According to ωB97X-D3(BJ), gaseous POCl⁻ (doublet, anion of: chlorooxophosphorus) has a P-O distance of 1.508 Å, a P-Cl distance of 2.267 Å and a Cl-P-O angle of 107 degrees. At the B3LYP-D4/C-PCM level, PH(O)(OCH2CH3)-OCH2CH3 in water (prior to attack on the bond marked by the dash) shows a P-O distance (bond to the leaving group) of 1.584 Å. At the B3LYP-D4/C-PCM level, the first intermediate in the aqueous cleavage of the P-O bond of PO(OH)2-OSi(OH)3 (a cluster model of phosphosilicate glass) by HF with H3O⁺ (3 further explicit waters, etchant at 1 mol/L, its parts already together, associative path; at this point: adduct) shows a P-O distance (bond to the leaving group) of 1.638 Å, a P-F distance (new bond) of 1.710 Å and an angle between the new bond and the bond to the leaving group of 178 degrees. At the B3LYP-D4/C-PCM level, the second transition state in the aqueous cleavage of the P-O bond of PO(OH)2-OSi(OH)3 (a cluster model of phosphosilicate glass) by F⁻ (3 further explicit waters, etchant at 1 mol/L, associative path; at this point: P-O breaks and H transfer) shows a P-O distance (bond to the leaving group) of 2.150 Å and a magnitude of the imaginary frequency of 175 cm-1.